Measurements on MnCl2 (R-3m) find a refractive index of 1.708 (scacchite, at 589 nm, in the basal plane) and a refractive index of 1.622 (scacchite, at 589 nm, along c). Calculations on CdCl2-type MnCl2 with r2SCAN+U+rVV10 shifted to the HSE06 gap yield a refractive index at 589 nm (across c) of 1.86 and a refractive index at 589 nm (along c) of 1.81. Calculations on Mg2 N4 Re1 Sr1 (Pmn21, No. 31) with r2SCAN shifted to the HSE06 gap yield a refractive index at 589 nm (along a) of 1.91, a refractive index at 589 nm (along b) of 2.23 and a refractive index at 589 nm (along c) of 2.30. Calculations on Na2 O6 Pb1 U1 (R3, No. 146) with r2SCAN shifted to the HSE06 gap with spin–orbit coupling yield a refractive index at 589 nm (across c) of 2.27 and a refractive index at 589 nm (along c) of 2.26. Calculations on Bi1 Cl6 Sc1 (C2, No. 5) with r2SCAN+rVV10 shifted to the HSE06 gap yield a refractive index at 589 nm (perpendicular to the ab plane) of 1.94, a refractive index at 589 nm (along a) of 2.03 and a refractive index at 589 nm (along b) of 2.04. With r2SCAN shifted to the HSE06 gap, we obtain for CaYCuTeS2 (Cmcm) a refractive index at 589 nm (along a) of 2.75, a refractive index at 589 nm (along b) of 2.76 and a refractive index at 589 nm (along c) of 2.84. With r2SCAN+rVV10 shifted to the HSE06 gap, we obtain for Cl4 Cu1 Mg1 (P21/c, No. 14) a refractive index at 589 nm (nearly perpendicular to the ab plane) of 1.89, a refractive index at 589 nm (along b) of 1.92 and a refractive index at 589 nm (at 3° from a) of 1.98. In the lab, Br2 K2 N4 O8 Pt1 (phase not stated) shows a refractive index of 1.811 (single crystal, least principal value, isomer with Br trans to NO2). With r2SCAN shifted to the HSE06 gap, we obtain for Br2 K2 N4 O8 Pt1 (P21/c, No. 14) a refractive index at 589 nm (along b) of 1.96, a refractive index at 589 nm (along c) of 1.97 and a refractive index at 589 nm (perpendicular to the bc plane) of 2.13. Calculations on C5H9N9 (P21/m, No. 11) with r2SCAN+rVV10 shifted to the HSE06 gap yield a refractive index at 589 nm (at 24° from a) of 1.52, a refractive index at 589 nm (along b) of 1.87 and a refractive index at 589 nm (at 28° from c) of 1.88. Calculations on Ba1 S4 Y2 (Cmcm, No. 63) with r2SCAN+rVV10 shifted to the HSE06 gap yield a refractive index at 589 nm (along a) of 2.49, a refractive index at 589 nm (along b) of 2.46 and a refractive index at 589 nm (along c) of 2.46. Calculations on F5 Hg1 Sc1 (Immm, No. 71) with r2SCAN+rVV10 shifted to the HSE06 gap yield a refractive index at 589 nm (along a) of 1.55, a refractive index at 589 nm (along b) of 1.53 and a refractive index at 589 nm (along c) of 1.58. Calculations on C8H10K2N2Zn (C2/c, No. 15) with r2SCAN+rVV10 shifted to the HSE06 gap yield a refractive index at 589 nm (along b) of 1.62, a refractive index at 589 nm (nearly perpendicular to the ab plane) of 1.64 and a refractive index at 589 nm (at 8° from a) of 1.67. Calculations on K2PuSnBr8 (P2/m) with r2SCAN+rVV10 shifted to the HSE06 gap yield a refractive index at 589 nm (at 23° from a) of 1.96, a refractive index at 589 nm (along b) of 2.01 and a refractive index at 589 nm (at 24° from c) of 2.07. With r2SCAN shifted to the HSE06 gap, we obtain for Li3CmSe3 (R-3, No. 148) a refractive index at 589 nm (across c) of 2.31 and a refractive index at 589 nm (along c) of 2.32. Calculations on Li6 Ni2 O7 (P-1, No. 2) with r2SCAN+U shifted to the HSE06 gap yield a refractive index at 589 nm (at 17° from c) of 2.83, a refractive index at 589 nm (at 44° from a) of 3.06 and a refractive index at 589 nm (at 40° from b) of 4.43. Calculations on As3 In1 O9 (Cc, No. 9) with r2SCAN shifted to the HSE06 gap yield a refractive index at 589 nm (along b) of 1.73, a refractive index at 589 nm (perpendicular to the ab plane) of 1.75 and a refractive index at 589 nm (along a) of 1.76. With r2SCAN+rVV10 shifted to the HSE06 gap, we obtain for CaAg2Te2 (P-3m1) a refractive index at 589 nm (across c) of 3.12 and a refractive index at 589 nm (along c) of 3.47. Calculations on Bi2 Ca1 O10 P2 (Fdd2, No. 43) with r2SCAN shifted to the HSE06 gap with spin–orbit coupling yield a refractive index at 589 nm (along a) of 2.15, a refractive index at 589 nm (along b) of 2.04 and a refractive index at 589 nm (along c) of 2.01. With r2SCAN+rVV10 shifted to the HSE06 gap, we obtain for C13H18N6O (P-1, No. 2) a refractive index at 589 nm (at 32° from c) of 1.63, a refractive index at 589 nm (at 39° from a) of 1.87 and a refractive index at 589 nm (at 14° from b) of 1.96. With r2SCAN shifted to the HSE06 gap, we obtain for O9 P3 Te1 (Cc, No. 9) a refractive index at 589 nm (perpendicular to the bc plane) of 1.75, a refractive index at 589 nm (along c) of 1.81 and a refractive index at 589 nm (along b) of 1.84. Calculations on Li3 Mn4 O8 (C2/m, No. 12) with r2SCAN+U shifted to the HSE06 gap yield a refractive index at 589 nm (at 6° from a) of 1.98, a refractive index at 589 nm (at 28° from c) of 2.22 and a refractive index at 589 nm (at 11° from b) of 2.43. With r2SCAN+rVV10 shifted to the HSE06 gap, we obtain for S8 Sm1 Tl4 Y3 (R-3m, No. 166) a refractive index at 589 nm (across c) of 2.71 and a refractive index at 589 nm (along c) of 2.81. With r2SCAN shifted to the HSE06 gap, we obtain for Al1 Ge2 Nd1 O7 (P21/c, No. 14) a refractive index at 589 nm (at 56° from a) of 1.80, a refractive index at 589 nm (at 28° from c) of 1.81 and a refractive index at 589 nm (along b) of 1.85. Calculations on Cl2 I4 Tl2 V1 (C2/m, No. 12) with r2SCAN+U+rVV10 shifted to the HSE06 gap yield a refractive index at 589 nm (at 35° from c) of 2.33, a refractive index at 589 nm (at 39° from a) of 2.25 and a refractive index at 589 nm (along b) of 2.47. Calculations on α-CrF4 with r2SCAN+U+rVV10 shifted to the HSE06 gap yield a refractive index at 589 nm (across c) of 1.78 and a refractive index at 589 nm (along c) of 1.59.